{"compound": "amorphous indium gallium zinc oxide with an atomic ratio of In:Ga:Zn = 3:1:1", "system": "In atom (bonded to 6 O; 3.12 Å from the defect) at interstitial H (charge +1; as a hydroxyl; nearest metals In at 2.5 Å, Zn at 2.6 Å, In at 2.8 Å, In at 2.8 Å and Zn at 2.8 Å)", "method": "HSE06 on r2SCAN geometries", "remark": "such values missed their lab check, which had only other elements; a learned potential made the glass; includes a lasting rearrangement of the glass", "quadrupole coupling C_Q of ¹¹⁵In [MHz]": -124}
{"compound": "amorphous SiO2 film surface with an areal OH density of 4.1/nm²", "system": "reaction Mo(CO)6 → Mo(CO)5* + CO at a full inhibitor layer of butylphosphonic acid (bound by BuPO3H2 + OH* → PC4H10O3* + H2O; 3.4 per nm²), 1.45 nm² cell, gas at 10 Pa", "method": "transition-state theory on r2SCAN+rVV10", "remark": "not checked against measurements; from a constrained structure, not a true saddle; one patch of a glass that a learned potential made; the slab has a lower form; with estimated vibrations", "log10 of the net rate per site in s⁻¹, ignoring competing reactions (150 °C)": -21.1, "log10 of the net rate per site in s⁻¹, ignoring competing reactions (250 °C)": -17.2, "log10 of the net rate per site in s⁻¹, ignoring competing reactions (350 °C)": -14.5}